First-principles data

trigonal SrAlSnH in P3m1, trigonal was studied in r2SCAN, where its ΔHf equals -0.55 eV per atom.

Within r²SCAN+rVV10, rhombohedral Cs4BeBi2 in R-3m, rhombohedral is found to have a ΔHf of -0.44 eV per atom.

Within r2SCAN, tetragonal Ca2NbPt4Ge3 in P-4m2, tetragonal is found to have a ΔHf of -0.81 eV per atom.

Within r²SCAN+U+rVV10, tetragonal RaCoCl4 in I4_1/amd, tetragonal is found to have a ΔHf of -1.91 eV per atom.

Within r²SCAN+rVV10, monoclinic C4H4N2S2 in P2_1/c, monoclinic is found to have a ΔHf of -0.04 eV per atom.

tetragonal La2ZrPd9 in P4/mmm, tetragonal was studied in r2SCAN, where its ΔHf equals -0.82 eV per atom.

Within r2SCAN, Bi2CdGeO6 in Pbcn is found to have a ΔHf of -1.49 eV per atom.

rhombohedral Ba12Ag6N in R-3, rhombohedral was studied in r2SCAN, where its ΔHf equals -0.21 eV per atom.

Within r²SCAN+rVV10, orthorhombic BaBi3 in Cmcm, orthorhombic is found to have a ΔHf of -0.54 eV per atom.

tetragonal Ba2ZrTiN4 in P4mm, tetragonal was studied in r2SCAN, where its ΔHf equals -1.52 eV per atom.

orthorhombic SrAgAuGa2 in Imm2, orthorhombic was studied in r2SCAN, where its ΔHf equals -0.49 eV per atom.

orthorhombic Rb2AgSb in Cmcm, orthorhombic was studied in r²SCAN+rVV10, where its ΔHf equals -0.47 eV per atom.

CeAl2PuO6 in C2 was studied in r²SCAN+U, where its ΔHf equals -3.60 eV per atom.

Within r²SCAN+rVV10, triclinic C14H10BrN3O3 in P1, triclinic is found to have a ΔHf of -0.05 eV per atom.

Within r2SCAN, orthorhombic MoCo2B4 in Immm, orthorhombic is found to have a ΔHf of -0.34 eV per atom.

Within r2SCAN, Pb2SiS4 in P21/c is found to have a ΔHf of -0.75 eV per atom.

Within r²SCAN+U, Cu3TiCl2F6 in P-1 is found to have a ΔHf of -2.16 eV per atom.

Within r2SCAN, tetragonal CrFe2 in I4/mmm, tetragonal is found to have a ΔHf of 0.18 eV per atom.

Within r2SCAN, orthorhombic BaSrZn4 in Imm2, orthorhombic is found to have a ΔHf of -0.21 eV per atom.

cubic Li2AuTl in F-43m, cubic was studied in r2SCAN, where its ΔHf equals -0.39 eV per atom.

Within r²SCAN+U, orthorhombic LaCe2UO8 in Pmmm, orthorhombic is found to have a ΔHf of -3.74 eV per atom.

Within r2SCAN, orthorhombic La3Ag2Zn3 in Cmcm, orthorhombic is found to have a ΔHf of -0.33 eV per atom.

orthorhombic BaLaCuO3 in Cmcm, orthorhombic was studied in r2SCAN, where its ΔHf equals -2.59 eV per atom.

orthorhombic RbLiHo2O4 in Cmcm, orthorhombic was studied in r2SCAN, where its ΔHf equals -3.12 eV per atom.